formula & case & functional & remark & ΔE$_B$(O 1s, initial state) with respect to the pristine-film O average [eV] & initial-state O 1s core-level binding energy shift relative to the same atom in the defect-free structure [eV] \\
\hline
amorphous In-Ga-O with In:Ga = 1:2 & O atom (of a hydroxyl; neighbours Ga at 2.09 Å (which has 5 O), In at 2.22 Å (6 O), Ga at 2.30 Å (5 O); H at 0.978 Å; 0.98 Å from the defect) at interstitial H (charge -1; as a hydroxyl; nearest metals Ga at 2.5 Å, In at 2.6 Å, Ga at 2.6 Å, In at 2.8 Å and Ga at 2.9 Å) & r²SCAN & not checked against measurements; a learned potential made the glass; metals trap two of the electrons, and in HSE06 such forms are almost never as stable as charge +1; includes a lasting rearrangement of the glass; without the cell's charged background, about 0.2 eV higher per unit of positive charge; with the core hole its sign may differ & 0.29 & 0.12 \\
a-In–Ga–Zn–O with cation ratio In:Ga:Zn = 1:1:4 & O atom (bonded to 1 Ga and 2 Zn; 2.69 Å from the defect) at an O vacancy (charge 0; the missing O was bonded to 1 In and 3 Zn; nearest metals Zn at 1.5 Å, Zn at 1.7 Å, Zn at 1.8 Å, In at 2.3 Å and Zn at 3.3 Å) & r²SCAN & not checked against measurements; a learned potential made the glass; with the core hole its sign may differ & -0.40 & 0.07 \\
amorphous Ga2O3 & O atom (bonded to 3 Ga; 2.37 Å from the defect) at an O vacancy (charge +2; the missing O was bonded to 3 Ga; nearest metals Ga at 2.4 Å, Ga at 2.4 Å, Ga at 3.0 Å, Ga at 3.2 Å and Ga at 3.5 Å) & r²SCAN & not checked against measurements; a learned potential made the glass; includes a lasting rearrangement of the glass; without the cell's charged background, about 0.2 eV higher per unit of positive charge; with the core hole its sign may differ & 0.53 & 0.43 \\
amorphous In-Ga-Zn oxide (In:Ga:Zn = 3:1:1) & O atom (bonded to 2 In, 1 Ga and 1 Zn; 3.06 Å from the defect) at an O vacancy (charge +2; the missing O was bonded to 1 In and 2 Ga; nearest metals Ga at 2.0 Å, In at 2.1 Å, Ga at 2.3 Å, Zn at 2.7 Å and In at 3.4 Å) & r²SCAN & not checked against measurements; a learned potential made the glass; without the cell's charged background, about 0.2 eV higher per unit of positive charge; with the core hole its sign may differ & 0.24 & -0.14 \\
amorphous InGaZnO4 (cooled at 3 K/ps) & O atom (neighbours Ga at 1.94 Å (which has 5 O), Zn at 2.00 Å (4 O), Zn at 2.00 Å (4 O), Ga at 2.05 Å (4 O); 2.39 Å from the defect) at interstitial H (charge -1; as H on metal; nearest metals Ga at 1.7 Å, Zn at 1.9 Å, Ga at 2.4 Å, Ga at 2.6 Å and Ga at 3.2 Å) & r²SCAN & not checked against measurements; a learned potential made the glass; usually not the lowest form at this charge; without the cell's charged background, about 0.2 eV higher per unit of positive charge; with the core hole its sign may differ & -0.16 & -0.75 \\
a-In–Ga–Zn–O with cation ratio In:Ga:Zn = 1:2:1 & O atom (bonded to 1 In and 2 Ga; 2.42 Å from the defect) at interstitial H (charge -1; as H on metal; nearest metals Zn at 1.6 Å, In at 2.2 Å, Ga at 2.2 Å, Ga at 3.3 Å and Zn at 3.6 Å) & r²SCAN & not checked against measurements; a learned potential made the glass; usually not the lowest form at this charge; includes a lasting rearrangement of the glass; without the cell's charged background, about 0.2 eV higher per unit of positive charge; with the core hole its sign may differ & -0.18 & -0.09 \\
a-In–Ga–Zn–O with cation ratio In:Ga:Zn = 1:1:2 & O atom (bonded to 2 In and 2 Zn; 3.53 Å from the defect) at an O vacancy holding one H (charge -1; as H on metal; the missing O was bonded to 1 In, 1 Ga and 2 Zn; nearest metals Zn at 2.0 Å, Ga at 2.0 Å, In at 2.1 Å, Zn at 2.3 Å and Zn at 3.4 Å) & r²SCAN & not checked against measurements; a learned potential made the glass; it may ionize in a larger cell; metals trap two of the electrons, and in HSE06 such forms are almost never as stable as charge +1; without the cell's charged background, about 0.2 eV higher per unit of positive charge; with the core hole its sign may differ & -0.84 & -0.19 \\
amorphous In-Ga-O with In:Ga = 3:1 & O atom (bonded to 2 In and 1 Ga; 3.08 Å from the defect) at an O vacancy holding two H (charge +2; as one H on metal and a hydroxyl; the missing O was bonded to 1 In and 2 Ga; nearest metals In at 1.8 Å, Ga at 1.8 Å, Ga at 2.7 Å, Ga at 2.9 Å and Ga at 3.5 Å) & r²SCAN & not checked against measurements; a learned potential made the glass; without the cell's charged background, about 0.2 eV higher per unit of positive charge; with the core hole its sign may differ & 0.03 & 0.27 \\
a-In–Ga–Zn–O with cation ratio In:Ga:Zn = 4:1:1 & O atom (bonded to 2 In and 1 Ga; to 3 In and 1 Ga without the defect; 2.10 Å from the defect) at an O vacancy (charge 0; the missing O was bonded to 2 In, 1 Ga and 1 Zn; nearest metals Ga at 1.3 Å, In at 2.0 Å, In at 2.4 Å, Zn at 2.5 Å and In at 3.5 Å) & r²SCAN & not checked against measurements; a learned potential made the glass; with the core hole its sign may differ & 0.52 & 0.33 \\
a-In–Ga–Zn–O with cation ratio In:Ga:Zn = 10:1:1 & O atom (bonded to 4 In; 3.51 Å from the defect) at interstitial H (charge +1; as a hydroxyl; nearest metals Zn at 2.2 Å, In at 2.5 Å, In at 2.6 Å, In at 2.7 Å and In at 2.9 Å) & r²SCAN & not checked against measurements; a learned potential made the glass; without the cell's charged background, about 0.2 eV higher per unit of positive charge; with the core hole its sign may differ & 0.26 & 0.04 \\
a-In–Ga–Zn–O with cation ratio In:Ga:Zn = 3:1:2 & O atom (bonded to 3 In and 1 Zn; 3.65 Å from the defect) at an O vacancy (charge +2; the missing O was bonded to 1 In and 2 Zn; nearest metals Zn at 2.2 Å, In at 2.6 Å, Zn at 2.9 Å, Zn at 3.2 Å and In at 3.2 Å) & r²SCAN & not checked against measurements; a learned potential made the glass; without the cell's charged background, about 0.2 eV higher per unit of positive charge; with the core hole its sign may differ & -0.19 & -0.11 \\
amorphous Ga-Zn-O with Ga:Zn = 1:5 & O atom (bonded to 4 Zn; 3.37 Å from the defect) at an O vacancy holding one H (charge +1; as H on metal; the missing O was bonded to 4 Zn; nearest metals Zn at 1.8 Å, Zn at 1.9 Å, Zn at 1.9 Å, Zn at 2.7 Å and Ga at 3.8 Å) & r²SCAN & not checked against measurements; a learned potential made the glass; without the cell's charged background, about 0.2 eV higher per unit of positive charge; with the core hole its sign may differ & 0.24 & 0.08 \\
a-In–Ga–Zn–O with cation ratio In:Ga:Zn = 5:1:3 & O atom (bonded to 2 In and 2 Zn; 2.77 Å from the defect) at interstitial H (charge -1; as H on metal; nearest metals In at 1.8 Å, In at 2.3 Å, In at 2.4 Å, Zn at 2.7 Å and In at 3.4 Å) & r²SCAN & not checked against measurements; a learned potential made the glass; usually not the lowest form at this charge; includes a lasting rearrangement of the glass; without the cell's charged background, about 0.2 eV higher per unit of positive charge; with the core hole its sign may differ & -0.02 & -0.09 \\
amorphous In-Ga-Zn oxide (In:Ga:Zn = 4:2:3) & O atom (bonded to 2 In, 1 Ga and 1 Zn; 3.19 Å from the defect) at an O vacancy (charge 0; the missing O was bonded to 2 In, 1 Ga and 1 Zn; nearest metals In at 1.7 Å, Zn at 1.9 Å, In at 2.5 Å, Ga at 2.6 Å and Zn at 3.5 Å) & r²SCAN & not checked against measurements; a learned potential made the glass; it may ionize in a larger cell; with the core hole its sign may differ & 0.34 & 0.09 \\
a-In–Ga–Zn–O with cation ratio In:Ga:Zn = 2:2:1 & O atom (bonded to 2 In and 1 Ga; 3.82 Å from the defect) at interstitial H (charge -1; as a hydroxyl; nearest metals Ga at 2.3 Å, Ga at 2.8 Å, In at 2.9 Å, Zn at 2.9 Å and In at 3.3 Å) & r²SCAN & not checked against measurements; a learned potential made the glass; metals trap two of the electrons, and in HSE06 such forms are almost never as stable as charge +1; includes a lasting rearrangement of the glass; without the cell's charged background, about 0.2 eV higher per unit of positive charge; with the core hole its sign may differ & -0.01 & -0.23 \\
amorphous Ga-Zn-O with Ga:Zn = 1:1 & O atom (bonded to 2 Ga and 1 Zn; to 2 Ga and 2 Zn without the defect; 3.58 Å from the defect) at interstitial H (charge -1; as a hydroxyl; nearest metals Ga at 2.4 Å, Zn at 2.4 Å, Zn at 2.7 Å, Zn at 3.1 Å and Zn at 3.2 Å) & r²SCAN & not checked against measurements; a learned potential made the glass; metals trap two of the electrons, and in HSE06 such forms are almost never as stable as charge +1; includes a lasting rearrangement of the glass; without the cell's charged background, about 0.2 eV higher per unit of positive charge; with the core hole its sign may differ & -0.37 & 0.05 \\